formula, symmetry, case, theory, remark, mass enhancement of the quasiparticles
PdAuO2, No. 166, -, PBEsol+DMFT, doubtful: the result may have an error that comes from the set-up or the analysis, 1.029
BaPd4O8, R-3m, on the lattice of BaNi4O8, PBEsol+DMFT, -, 1.963